DFT results

- Y₈As₃PSe₃ (space group R3̄m, rhombohedral): r2SCAN+rVV10 mean imaginary dielectric constant ε₂ due to interband transitions at wavelengths of 800 to 2500 nm 16
- Mg₃AgGa₂ (space group P4/mmm, tetragonal): r²SCAN single-crystal elastic constant C11 72.2 GPa, single-crystal elastic constant C12 52.9 GPa, single-crystal elastic constant C13 51.8 GPa, single-crystal elastic constant C33 71.6 GPa, single-crystal elastic constant C44 32.4 GPa, single-crystal elastic constant C66 30.5 GPa
- Cr(C3H6O)2(SCN)2 (space group P-1): r2SCAN+rVV10 magnitude of the Cr quadrupole coupling constant 13.0 MHz, highest nuclear quadrupole resonance frequency of chromium 6.95 MHz, electric field gradient Vzz at O -15.8 ×10²¹ V/m², O-site field-gradient asymmetry parameter 0.06, magnitude of the O quadrupole coupling constant 9.80 MHz, highest nuclear quadrupole resonance frequency of oxygen 2.94 MHz
- AgBiCuO₄ (space group Imma, orthorhombic): r2SCAN+U magnetic moment at the Cu site 0.67 Bohr magnetons